DFT results

HSE06 with spin–orbit coupling gives holes in Bi4Si3O12 [I-43d] a maximum S²σ/τ at 300 K of 8.6 ×10¹⁰ W/(m K² s), a maximum S²σ/τ at 600 K of 16 ×10¹⁰ W/(m K² s) and a maximum S²σ/τ at 900 K of 18 ×10¹⁰ W/(m K² s).

r2SCAN gives triclinic B6 Ba2 O12 Zn1 [P-1] a vibrational free energy at 50 K of 107 meV atom⁻¹, a vibrational free energy at 100 K of 105 meV atom⁻¹, a vibrational free energy at 200 K of 96 meV atom⁻¹, a vibrational free energy at 298 K of 81 meV atom⁻¹, a vibrational free energy at 600 K of 6 meV atom⁻¹ and a vibrational free energy at 1000 K of -142 meV atom⁻¹.